Simulation summary

compound & case & theory & total intrinsic atomic orbital (IAO) charge on the outer waters [e] \\
\hline
[Sn(C2H7NO)(OH)(H2O)]+ in aqueous media & seesaw, singlet, ligand bound by 1 alcohol OH and 1 amine N, protonated at coordinated alcohol O; ligand, in any protonation state: ethanolamine & ωB97M-V/SMD//B3LYP-D4 with 12 explicit outer waters & 0.10 \\